1. PtSe2, sheet, two layers, turned 180°, Se over a deeper Se: HSEsol (remark: doubtful) E$_{vac}$ − E$_{VBM}$ 5.44 eV
2. ZrSnS2Se2 [C2], 1 + 1 superlattice: GGA-PBE (remark: doubtful) hole eff. mass (directional harmonic avg.) 1.887 m₀
3. InBSb$_2$ [P$\bar{4}$m2, #115]: PBE+D3(BJ) formation energy 0.42 eV atom⁻¹
4. TiSe2, sheet, two layers, turned 180°, Se over a deeper Se: r²SCAN DOS near E$_F$ (about ±0.2 eV) 0.240 states/eV per atom